Simulation summary

* Ba3As14 in P21/c: r2SCAN meta-GGA ρ_calc 4.92 g/cm3, decomposition energy (negative if stable) -15 meV/atom, E_coh 3.29 eV/atom
* tetragonal Th₃Ni₂B₂C₃ in I4/mmm: r2SCAN meta-GGA V/N 14.4 A^3/atom
* alpha-zirconium in P6₃/mmc, spin polarisation off: r2SCAN meta-GGA ρ_calc 6.44 g/cm3, E_coh 5.67 eV/atom, density of states at the Fermi energy 0.766 per eV per atom; vs experiment: Zr (P63/mmc): cohesive energy = 611 kJ/mol (298 K); Zr (hcp, P63/mmc): density = 6.57 g/cm³ (293 K)
* monoclinic GaHf₆N₃ in P2₁/m: r2SCAN meta-GGA shear modulus G 97 GPa, Young's modulus 246 GPa
* BaSi4O9 in P-6c2: HSE06 hybrid DFT theoretical minimum direct energy gap 6.45 eV
* trigonal Al₂VSe₄ in P3̄m1: HSE06 hybrid DFT theoretical energy gap 1.66 eV
* ZrTi2Bi in Cmcm: PBEsol+DMFT at 600 K with a fixed double counting, paramagnetic DMFT gap in the paramagnetic phase 0.0 eV, DMFT mass renormalization 1.21, Sommerfeld constant per formula unit calculated within DMFT 10.5 mJ/(mol K²), largest equal-time local moment ⟨m_z²⟩^(1/2) from dynamical mean-field theory (DMFT) 1.69 μB, largest long-lived local moment along one axis in paramagnetic DMFT 0.22 μB
* monoclinic Na₂PdP₂O₇ in C2/c: r2SCAN+rVV10 shear modulus G 26.4 GPa, Young's modulus 67.6 GPa